Simulation summary

[transition-state theory on rev-vdW-DF2//r2SCAN+rVV10] clean (0001) surface of ruthenium, reaction Ru(PhEt)(Et-chd) → Ru(PhEt)* + Et-chd* (Ru(PhEt)(Et-chd) = (1-ethyl-1,4-cyclohexadiene)(ethylbenzene)ruthenium) at a full inhibitor layer of trimethoxy(propyl)silane (bound by Si(nPr)(OMe)3 → SiC6H15O3* + ½ H2; 1.9 per nm²), less one molecule per cell,, cell footprint 1.57 nm², gas pressure set to 10 Pa (remark: not checked against measurements; a by-product's leaving isn't counted; an upper limit; with estimated vibrations): lg(r_net / s⁻¹) per site, competing pathways excluded, T = 150 °C = 4.2, lg(r_net / s⁻¹) per site, competing pathways excluded, T = 250 °C = 4.1, lg(r_net / s⁻¹) per site, competing pathways excluded, T = 350 °C = 3.8